Calculated properties

We ran DFT (PBEsol) on C40 CrSi2 (space group P6222) (+3% strain along the [0001] axis, no transverse cell relaxation) and found that its strain energy E_s is 12.91 meV atom⁻¹ and its longitudinal stress in uniaxial tension (+) or compression (−) is 11.50 GPa.
When trigonal Ce2ZrO6 (space group P-3m1) ((0001)-plane biaxial strain: +0.8%) is calculated with DFT (PBE), the strain energy E_s is 1.073 meV atom⁻¹ and the average in-plane stress (tensile positive) is 1.909 GPa.
We ran MACE-MPA-0 (machine-learned potential) on monoclinic NiAg2Hg (space group C2/m) ((100)-plane biaxial strain: +1.6%) and found that its strain energy E_s is 3.105 meV atom⁻¹ and its average in-plane stress (tensile positive) is 1.834 GPa.
When rhombohedral MgAl (space group R-3m) ([1-100] axis strained uniaxially by +1.5%) is calculated with EAM (force field), the strain energy E_s is 0.680 meV atom⁻¹ and the longitudinal stress in uniaxial tension (+) or compression (−) is 0.754 GPa.
When tetragonal HfO2 (space group P42/nmc) ((001)-plane biaxial strain: +1%) is calculated with PET-OMAD-S (machine-learned potential), the strain energy E_s is 3.758 meV atom⁻¹ and the average in-plane stress (tensile positive) is 5.479 GPa.
When Li2BiAsF12 (space group P-1) (+1.6% biaxial strain in the (001) plane, other dimensions held) is calculated with SevenNet-l3i5 (machine-learned potential), the strain energy E_s is 0.948 meV atom⁻¹ and the average in-plane stress (tensile positive) is 0.652 GPa.
We ran SCAN on cubic ordered Mg0.75Zn0.25O (space group Pm-3m) ((001)-plane biaxial strain: +0.8%) and found that its strain energy E_s is 1.074 meV atom⁻¹ and its average in-plane stress (tensile positive) is 2.624 GPa.
When orthorhombic ordered TlGaSe0.5Te1.5 (space group Fmm2) ((100)-plane biaxial strain: +2%) is calculated with DFT (PBE), the strain energy E_s is 2.906 meV atom⁻¹ and the average in-plane stress (tensile positive) is 0.768 GPa.
We ran DFT (PBE) on a sheet of ordered FeS0.5Se0.5 (+3% uniaxial strain along the shortest lattice vector) and found that its strain energy E_s is 5.968 meV atom⁻¹ and its σ_2D (uniaxial, tensile positive) is 1.929 N/m.
We ran DFT (PBEsol) on AlAs ((001)-plane biaxial strain: +1.5%) and found that its strain energy E_s is 3.285 meV atom⁻¹ and its average in-plane stress (tensile positive) is 1.532 GPa.
When Cd2Zn6SeS5Te2 (space group Cmm2) (+2% biaxial strain in the (001) plane) is calculated with Stillinger-Weber (force field), the strain energy E_s is 7.010 meV atom⁻¹ and the average in-plane stress (tensile positive) is 2.310 GPa.
When orthorhombic SnPbO2 (space group Cmc21) ((001)-plane biaxial strain: +1.5%) is calculated with vdW-DF-C09, the strain energy E_s is 2.833 meV atom⁻¹ and the average in-plane stress (tensile positive) is 1.658 GPa.
When trigonal Hg3SeTe2 (space group P3m1) (-3.6% strain along the [0001] axis, no transverse cell relaxation) is calculated with Stillinger-Weber (force field), the strain energy E_s is 9.254 meV atom⁻¹ and the longitudinal stress in uniaxial tension (+) or compression (−) is -2.625 GPa.
We ran GFN1-xTB (tight binding) on Ni3Si (space group Pm-3m) (+2% biaxial strain in the (001) plane, other dimensions held) and found that its strain energy E_s is 5.715 meV atom⁻¹ and its average in-plane stress (tensile positive) is 2.453 GPa.
When CuAu-ordered GaP0.5As0.5 ([001] axis strained uniaxially by +0.5%) is calculated with PBE+D3(BJ), the strain energy E_s is 0.147 meV atom⁻¹ and the longitudinal stress in uniaxial tension (+) or compression (−) is 0.434 GPa.
When trigonal GeSi2 (space group P3m1) ([0001] axis strained uniaxially by -3%) is calculated with DFT (PBE), the strain energy E_s is 10.12 meV atom⁻¹ and the longitudinal stress in uniaxial tension (+) or compression (−) is -4.995 GPa.
When Cs2SnCdI6 (space group P4/m) (+0.75% biaxial strain in the (100) plane) is calculated with DFT (PBEsol) (remark: doubtful: it includes the strain energy of another functional's geometry), the strain energy E_s is 2.104 meV atom⁻¹.
When trigonal ordered Si0.5Ge0.5 (space group P-3m1) ((0001)-plane biaxial strain: +1.5%) is calculated with Tersoff (force field), the strain energy E_s is 5.863 meV atom⁻¹ and the average in-plane stress (tensile positive) is 2.874 GPa.
We ran PET-OMat-S (machine-learned potential) on monoclinic ordered In0.5Ga0.125Al0.375N (space group Cm) ((001)-plane biaxial strain: +0.5%) and found that its strain energy E_s is 0.589 meV atom⁻¹ and its average in-plane stress (tensile positive) is 1.371 GPa.
When GeSiO4 (space group C2) (-3.6% biaxial strain in the (001) plane, other dimensions held) is calculated with MACE-MPA-0 (machine-learned potential), the strain energy E_s is 9.345 meV atom⁻¹ and the average in-plane stress (tensile positive) is -2.693 GPa.
When chalcopyrite CuGaSe2 ((001)-plane biaxial strain: -1.2%) is calculated with DFT (PBEsol), the strain energy E_s is 1.721 meV atom⁻¹ and the average in-plane stress (tensile positive) is -1.036 GPa.
When rhombohedral BaTiO3 (space group R3m) (+2.4% biaxial strain in the (0001) plane) is calculated with PET-OMat-S+D3(BJ) (machine-learned potential), the strain energy E_s is 13.07 meV atom⁻¹ and the average in-plane stress (tensile positive) is 6.231 GPa.
We ran DFT (PBEsol) on trigonal Rb4GaVF12 (space group P-3m1) (+3% strain along the [0001] axis, no transverse cell relaxation) and found that its strain energy E_s is 0.589 meV atom⁻¹ and its longitudinal stress in uniaxial tension (+) or compression (−) is 0.344 GPa.
We ran PET-OMat-S (machine-learned potential) on rhombohedral HfZr3CN3 (space group R3m) ([1-100] axis strained uniaxially by +1%) and found that its strain energy E_s is 1.232 meV atom⁻¹ and its longitudinal stress in uniaxial tension (+) or compression (−) is 3.266 GPa.